rev-vdW-DF2 run on CH₃C(O)₂CHC(CH₃)O/Ru(10-15) adsorption system finished: shortest interfacial O–Ru bond, adsorbate O to surface Ru = 2.04 Å, shortest interfacial C–Ru bond, adsorbate C to surface Ru = 2.18 Å, maximum C–C bond distance in the adsorbate = 1.53 Å, longest C–O bond in the adsorbed species = 1.43 Å